DFT results

- aqueous cleavage of the Ge-Ge bond of Ge(OGeH3)3-GeH3 (a cluster model of germanium under its native oxide) by HF, explicit solvation by 3 further H2O, 1 mol dm⁻³ etchant, by an associative mechanism: PBE0-D3(BJ)/SMD//B3LYP-D4 (remark: this method missed its lab check; ωB97M-V's barriers for Ge and SiGe are far above those from measured etch rates) ΔG‡(25 °C, largest rise from reactants or any earlier minimum) 157.5 kJ mol⁻¹, log10 k (Eyring, per bond, k in s⁻¹, 25 °C, 1 M etchant) -14.8
- alpha-alumina, interstitial Ta atom, total magnetic moment 2 μB for q = -1 and 1 μB for q = -2, metastable configuration at q = -2: hybrid DFT (HSE06) (remark: one charge is never the lowest (negative U); the spin is unsure; such energies were too low in their lab check) E_opt (vertical), electron photoionization to the conduction band from charge -2 2.20 eV, vertical emission energy for radiative hole capture at charge state -2 5.91 eV
- glassy AlOF, ligand transfer F* + AlH(CH3)2 → H* + AlF(CH3)2, which hands H to a top Al atom (originally bonded to 4 F and 2 O), 1.39 nm² supercell: rev-vdW-DF2//r2SCAN+rVV10 (remark: not checked against measurements; one site of one small amorphous model; the starting site has a lower form) initial-state adsorption energy E_ads (negative values indicate binding) -1.68 eV, ΔE from separated reactants to adsorbed products, prior to desorption -1.44 eV, ΔE (separated reactants → separated products, most stable surface structure found) -0.02 eV
- fluorinated monoclinic HfO2(-111) with a surface F density of 18.3 × 10¹⁴ cm⁻², F atom (bonded to C; F-C 1.35 Å) of intact adsorbed hexafluorobutadiene, adsorbed at a surface density of 0.76 × 10¹⁴ per cm²: HSE06 ΔSCF on r2SCAN+rVV10 geometries (remark: not checked against measurements; the surface is metastable, as it has a lower form) F 1s core-electron binding energy shift (ΔCEBE) from F attached to C by a bond of 1.35 Å in gaseous C4F6 -0.64 eV
- Cu(P(CH3)3)Cp adsorbed on Al-terminated θ-CuAl2(001) precovered with 2.7 CH3CH(CH2)CH3 per nm², 1.83 nm² cell: RPBE//rev-vdW-DF2 (remark: the same calculation in rev-vdW-DF2 missed its lab check on clean surfaces; the search may have missed a lower arrangement of the layer) formation energy (against Cu(P(CH3)3)Cp(g)) 1.00 eV, adsorption energy relative to that on the clean surface (positive = destabilized) 1.46 eV
- iron monoaluminide (Pm-3m, #221), tensile loading in the [110] direction, uniaxial stress state: DFT (r2SCAN) (remark: a lower, probably false magnetic state was set aside; run without spin, though a magnetic state lies lower at the highest stress; past the first instability in r2SCAN) true tensile stress at 22.5% strain 40.6 GPa, true tensile stress at 25% strain 41.4 GPa, true tensile stress at 27.5% strain 41.6 GPa, true tensile stress at 30% strain 41.3 GPa, true tensile stress at 32.5% strain 40.5 GPa
- Ti2AlN (P63/mmc), Sn migration by the interstitial mechanism: DFT (r2SCAN) Sn magnetic moment in the lowest-energy configuration 0 Bohr magnetons, defect relaxation volume in the ground state 16.1 Å^3, shortest Sn-Ti distance in the lowest-energy state 2.82 Å, shortest Sn-Al distance in the lowest-energy state 3.03 Å
- previously adsorbate-free (10-10) face of AlN loaded with 9.7 HCl per square nanometer, 0.93 nm² supercell: r2SCAN+rVV10 (remark: a rebuilt layer, which a real surface needn't reach; from a provisional projection) bond-averaged Cl-Al ICOHP for added Cl atoms with Al coordination number 1 -7.38 eV
- amorphous Ga-Zn oxide (Ga:Zn = 1:1), Ga atom (with a share of the trapped electrons; neighbours O at 1.94, 1.95 and 1.95 Å; nearest metal Zn at 2.35 Å; 2.52 Å from the defect) at interstitial H (charge -1; as a hydroxyl; nearest metals Ga at 2.5 Å, Zn at 2.6 Å, Zn at 2.7 Å, Ga at 2.7 Å and Ga at 3.6 Å): HSE06 ΔSCF on r2SCAN geometries (remark: not checked against measurements; a learned potential made the glass; metals trap two of the electrons; includes a lasting rearrangement of the glass; without the cell's charged background, about 0.2 eV higher per unit of positive charge) Ga 2p binding energy relative to the average for gallium in the defect-free film -0.16 eV
- aqueous conversion of [Te(C4H4O6)(OH)2] (seesaw, singlet, ligand bound by 1 alcohol O and 1 carboxyl O, protonated at alcohol O and carboxyl O) to [Te(C4H4O6)(OH)2(H2O)2] (octahedral, singlet, ligand bound by 1 alcohol O and 1 carboxyl O, protonated at alcohol O and carboxyl O), balanced by liquid water; ligand, in any protonation state: L-tartrate: ωB97M-V/SMD//B3LYP-D4 with no outer waters (remark: not checked against measurements) standard ΔG at 25 °C 19.3 kJ mol⁻¹
- bare Rh(111), band of the bend of CH bonded to two C and Rh (mixed with the C-C stretch of CH bonded to two C and Rh; the 3rd highest in wavenumber of 6 such; 2 modes per cell) at the reacting site before the step C5H5* + H* → CpH (earlier: CpH dissociates at a bond to H), 1.0 nm² cell: r2SCAN+rVV10 contrib. of named motion to band 76 %
- hydroxylated rutile SnO2(110), with 4.7 terminal OH and 4.7 bridging OH per nm², O atom (in C2H3O2; bonded to C, and to Sn of the surface) of the adsorbed product of the step OH* + AcOH → OAc* + H2O, coverage 0.78 per nm²: r2SCAN ΔSCF on r2SCAN+rVV10 geometries (remark: its lab check passed, but had no case like this; the product may have lower forms) BE(O 1s) relative to E_vac of the surface prior to adsorption (single-line experimental calibration) 537.18 eV, O 1s binding energy shift relative to the substrate peak 1.18 eV, ΔBE_initial(O 1s) vs. substrate peak 0.15 eV, O 1s core-level shift from the substrate line (final-state part only) 1.03 eV
- amorphous Al2O3 layer between (110)-oriented tungsten electrodes with an additional 6.2 oxygen atoms per square nanometre, added O atom (bonded to 1 Al at 1.82 Å and 3 W at 2.02 to 2.36 Å; 1.3 Å outside the electrode's outer plane) at interstitial O (1.3 Å outside the electrode's outer plane) in a stack: r2SCAN ΔSCF (remark: atoms' shifts narrowly missed their lab check; one small model of the interface; the stack has a lower, rebuilt form; the shift's zero is unsure by a few tenths of an eV) O 1s core-level shift (CLS) referenced to the average binding energy 3 to 5.5 Å from the metal in amorphous Al2O3 with the defect absent -0.80 eV
- vanadium disilicide (P6222, #180), one O atom captured by the V monovacancy, O at a site neighboring 3 Si: DFT (r2SCAN) (remark: not checked against measurements) vacancy trapping energy of interstitial oxygen neglecting zero-point energy (positive when trapping is favorable) 1.83 eV, interstitial O–vacancy binding energy including zero-point energy (positive = attractive) 1.85 eV
- α-cristobalite SiO2(101) with 4.9 single silanols per nm², etch step (*O)3Si(CH3) + Cl(g) → (*O)3Si(CH2•) + HCl(g) (Cl• taking H), 1.63 nm² cell: r2SCAN+rVV10 zero-point contribution to the activation barrier measured from the adsorbed reactant -0.10 eV
- wurtzite GaN (P63mc), interstitial Mo, charge +2, spin 1, about Cs symmetry, nucleus: Ga with 3 N at 1.81 to 2.07 Å, 1 Mo at 2.31 Å and 1 Ga at 2.73 Å, 2.31 Å from the atom with the most spin: PBEsol on HSE06 geometries ⁶⁹Ga quadrupole coupling constant -81.9 MHz, atomic spin population (Voronoi partitioning) 0.003 electrons
- elementary step SiH2Cl2* → SiHCl2* + H* on δ-phase Ni2Si(100) in the b < a < c axis setting (Ni termination) with Cl pre-adsorbed at 5.7 per nm², supercell area of 1.05 nm²: harmonic transition-state theory on RPBE//rev-vdW-DF2 (remark: the layer rearranges into a higher form than its reference, and a lower one may exist) 200 °C forward rate constant, log10(k/s⁻¹) 9.8, 300 °C forward rate constant, log10(k/s⁻¹) 10.4, 400 °C forward rate constant, log10(k/s⁻¹) 10.8, log10 of the reverse rate constant in s⁻¹ at 300 °C, per site at unit coverages 9.3
- monoclinic-phase HfO2(010) capacitor with Mo(110) electrodes and 5.6 excess O atoms per nm², O atom (bonded to 1 Hf at 2.10 Å and 3 Mo at 2.11 to 2.29 Å; 2.2 Å from the defect's centre; 1.5 Å into the monoclinic HfO2(010) from the electrode's outer plane) at an O vacancy (1.7 Å into the monoclinic HfO2(010) from the electrode's outer plane) in a stack: PBEsol ΔSCF on r2SCAN geometries (remark: atoms' shifts narrowly missed their lab check; one small model of the interface; the shift's zero is unsure by a few tenths of an eV) O 1s binding energy shift referenced to the average in defect-free monoclinic HfO2(010) at 3–5.5 Å from the metal -0.13 eV, initial-state binding-energy shift ΔE_init of O 1s w.r.t. the site average in pristine m-HfO2(010) at a distance of 3 to 5.5 Å from the metal 0.77 eV, final-state contribution to the O 1s core-level shift relative to the average line 3 to 5.5 Å from the metal in defect-free monoclinic HfO2(010) -0.90 eV
- Si-O bond-breaking step in wet etching of low-k SiCOH (modeled by the Si(OSiH3)(CH3)2-OSiH3 cluster) by aqueous H2PO4⁻, explicit solvation by 3 further H2O, 1 mol dm⁻³ etchant, by an associative mechanism: ωB97M-V/SMD//B3LYP-D4 (remark: this method missed its lab check; the change with temperature is unreliable) ΔG‡(80 °C, largest rise from reactants or any earlier minimum) 98.0 kJ mol⁻¹, log10 k (Eyring, per bond, k in s⁻¹, 80 °C, 1 M etchant) -1.6, ΔG‡(160 °C, largest rise from reactants or any earlier minimum) 114.5 kJ mol⁻¹, log10 k (Eyring, per bond, k in s⁻¹, 160 °C, 1 M etchant) -0.8
- ZB gallium arsenide, H–Si complex (H_i–Si_Ga), charge +1, spin 1/2, about C3v symmetry, nucleus: H with 1 Si at 1.54 Å and 1 As at 1.86 Å, part of the defect, 1.86 Å from the atom with the most spin: r2SCAN on HSE06 geometries (remark: this charge is never the stable one) isotropic component of the ¹H hyperfine tensor -42.0 MHz, ¹H anisotropic hyperfine constant b (A∥ = a + 2b) 21.6 MHz, atomic spin population (Voronoi partitioning) 0.134 electrons
- 3C-silicon carbide (F-43m, #216), Si-site Be, 3C polytype, charge 0, spin 1, about C2v symmetry, nucleus: Si with 4 C at 1.86 to 1.89 Å, 3.66 Å from the atom with the most spin, mean of 2 alike: r2SCAN on HSE06 geometries atomic spin population (Voronoi partitioning) 0.000 electrons
- GaSb (F-43m), recoiling Ga atom, bonded to 4 Sb, 144-atom cell at 0 K, kicked about 3° off [111], 3° from pointing at a bonded neighbour, on a line that passes 0.1 Å from the Sb atom 2.6 Å ahead, one trajectory after a recoil of 14.3 eV: RPBE on r2SCAN geometries (remark: not checked against measurements; the pseudopotentials are a few % off in the closest collision) maximum potential energy along the trajectory relative to the perfect crystal 10.95 eV
- the reaction SiHCl3* → SiCl3* + H* on Ni/Si-terminated NiSi(111) precovered with 6.9 Cl per nm², 1.16 nm² cell: harmonic transition-state theory on rev-vdW-DF2 (remark: this method missed its lab check on clean surfaces' barriers; the barrier may be too high, as the path starts above the reactants' lowest state; the layer rearranges into a higher form than its reference, and a lower one may exist; may be too fast, as any rise to the separated fragments isn't counted) 200 °C forward rate constant, log10(k/s⁻¹) 0.7, 300 °C forward rate constant, log10(k/s⁻¹) 2.6, 400 °C forward rate constant, log10(k/s⁻¹) 4.0, log₁₀ of the reaction probability per gas-surface collision at 300 °C, without blocking by the layer -10.4
- osmium monosilicide (Pm-3m, #221), freestanding 1.25-nm-thick (110)-oriented thin film, at 300 K, for charge transport in the [1-10] direction in a slab of 6 atomic planes: PBEsol + non-self-consistent spin-orbit coupling on rescaled r2SCAN geometries (remark: not checked against measurements) ballistic conductance per unit width G/W 6.73 G₀/nm, area-normalized ballistic conductance 0.418 ×10¹⁵ S/m², specific ballistic conductance (G/A) divided by its bulk value 1.22, fraction of bulk conductivity at the same constant scattering time 0.608
- entrance-channel complex of the gas-phase Ga(C2H5)2Cl + HCl → Ga(C2H5)Cl2 + C2H6 protolysis, spin-zero state: PBE0-D3(BJ)//ωB97X-D3(BJ) (remark: not checked against measurements) H − H(separated reactants) at 298 K -27.7 kJ mol⁻¹
- diamond-cubic Ge (Fd-3m), Cu on Ge's site, at the measured lattice, charge -2, spin 1/2, about Cs symmetry, nucleus: Cu with 4 Ge at 2.30 to 2.35 Å, part of the defect, 2.35 Å from the atom with the most spin: r2SCAN on HSE06 geometries (remark: not checked against measurements; probably depends on the cell's size; sensitive to the k-mesh) CQ(⁶³Cu) -32.1 MHz
- reaction Cu(hfac)2(g) + 21/4 O3(g) → Cu(s) + 5/2 CF4(g) + 7/4 CO2(g) + 23/4 CO(g) + 21/4 O2(g) + 2 HF(g), hfac: hexafluoroacetylacetonate: optB88-vdW//rev-vdW-DF2 (remark: this method missed its lab check, putting depositions too far uphill) electronic energy change of the reaction, ΔE -15.07 eV, ΔG at 200 °C with each gas at 1 bar -23.67 eV, ΔG at 300 °C with each gas at 1 bar -25.35 eV, ΔG at 400 °C with each gas at 1 bar -27.00 eV
- gallium phosphide (F-43m, #216), substitutional Mg on the Ga site at the P core of the Lomer edge dislocation, Burgers vector 1/2⟨110⟩, line along ⟨110⟩, glide plane (001), core structure: 5/7 ring, one defect per 15.4 Å of line: dielectric-dependent r2SCAN hybrid on r2SCAN geometries (remark: the same calculation in r2SCAN missed its lab check in Si; includes the potential of a charged line, which depends on the cell; the crystal between the cell's cores is strongly sheared) defect–dislocation interaction energy at defect charge q = -1, with attraction counted as positive 1.41 eV
- monoclinic ZrO2 (P21/c), C on O's site next to Y on Zr's site, charge 0, spin 1/2, on the O site with 3 Zr at a mean 2.09 Å, about C1 symmetry, nucleus: Zr with 7 O at 2.07 to 2.26 Å, 3.12 Å from the atom with the most spin: r2SCAN on HSE06 geometries quadrupole interaction constant eQV_zz/h for zirconium-91 -39.4 MHz, atomic spin population (Voronoi partitioning) 0.009 electrons
- cobalt disilicide (Fm-3m, #225), brittle cleavage along a (111) sheet of Ru solutes occupying Co lattice sites, fluorite lattice, Ru sheet at 2.05 per nm² = 1 per 4 2D primitive cells, neutral cell, interplanar spacing at the cut 1.53 Å, Si termination on both cleaved faces, with Ru sitting on the surface after cleaving and relaxation: DFT (r2SCAN) E_vac − EF (of the face with Ru) 5.11 eV
- Ni(CO) on Si-terminated NiSi2(111) with 15.6 Ni atoms per nm² preadsorbed, supercell area of 1.15 nm²: rev-vdW-DF2 minimum Ni-Ni bond length between adsorbate and surface 2.31 Å, smallest bond length between Ni of the adsorbate and Si of the surface 2.72 Å, intra-adsorbate Ni–C bond length 1.75 Å, intra-adsorbate C–O bond length 1.15 Å
- WO3 (P21/c), Zn on W's site: DD-RSH-CAM (remark: this charge state isn't settled) distance between Zn and its nearest neighbor O in the -1 charge state 1.90 Å, Zn off-site displacement, q = -1 0.51 Å, distance between Zn and its nearest neighbor O in the -4 charge state 1.98 Å, Zn off-site displacement, q = -4 0.08 Å